Calculated properties

| crystal | space group | theory | result |
|---|---|---|---|
| rhombohedral Y₂AgBiO₆ | #146 | r2SCAN | main component Vzz of the EFG tensor at Ag 14.1 ×10²¹ V/m²; EFG asymmetry parameter η at the Ag site 0.00; main component Vzz of the EFG tensor at Bi 4.73 ×10²¹ V/m²; EFG asymmetry parameter η at the Bi site 0.00; absolute value of the nuclear quadrupole coupling constant of bismuth 48.3 MHz; Bi NQR frequency ν_NQR (highest line) 8.05 MHz |
| monoclinic C₁₅H₁₇CuN₅O | #4 | r2SCAN+rVV10 | effective electron mass at 23° to the a* axis 6.1 m0; electron effective mass along the b axis 7.0 m0; me* at 4° from [101̄] 14 m0 |
| monoclinic TmAcW₂N₆ | #15 | r2SCAN | me* at 20° from [101̄] 2.0 m0; electron effective mass along the b axis 2.5 m0; me* at 11° from [101] 3.5 m0 |
| monoclinic C₅H₂Br₂S₃ | #14 | r2SCAN+rVV10 | calculated Eg^dir 2.88 eV |
| orthorhombic Ho₃Os | #62 | r2SCAN | CIELAB lightness L* 77; a* coordinate in CIELAB color space 0.00; CIE 1976 b* coordinate 0.00; colour coordinate C* (CIELAB) 0.00 |
| tetragonal Mg₅ZnGa | #123 | r2SCAN | width of the hyperbolic frequency range 0.00 eV; absorptive part ε2 of the interband dielectric function averaged from 800 to 2500 nm 39 |
| Cu6ScO8I | Fm-3m | r2SCAN | V/N 11.8 Å3/atom |
| orthorhombic RaZnOS | #63 | r2SCAN | main component Vzz of the EFG tensor at O 7.78 ×10²¹ V/m²; EFG asymmetry parameter η at the O site 0.08; absolute value of the nuclear quadrupole coupling constant of oxygen 4.81 MHz; O NQR frequency ν_NQR (highest line) 1.44 MHz; main component Vzz of the EFG tensor at S 7.70 ×10²¹ V/m²; EFG asymmetry parameter η at the S site 0.92 |